Simulation summary

1. TiSi2N4 (Pnma): r2SCAN+rVV10 total magnetic moment per atom 0.00 Bohr magnetons per atom